Simulation summary

PBEsol ΔSCF on r2SCAN+rVV10 geometries gives a surface Pt atom (bonded to 9 Pt, and to N of the adsorbate; 0.2 Å above the adsorbate-free surface's top heavy atom) beside reacted SiMe3(NHSiMe3) (split into C5H16NSi2 (on Pt) and CH3 (on Pt)) on pristine Pt(111) (surface concentration Γ = 0.94 nm⁻²) (remark: its lab check passed, but had no case like this; other products may be lower) a core-level Pt 4f7/2 binding energy (from the Fermi level, calibrated to one measured line) of 71.19 eV and a core-level Pt 4f7/2 binding-energy shift (relative to the substrate's own line) of 0.13 eV.